Computed values

formula  symmetry  functional  remark  alloy formation enthalpy from the F-43m parent compounds MgTe and HgTe [meV/atom]
MgHgTe2  P-4m2  HSE03  doubtful: it includes the strain energy of another functional's geometry  9.521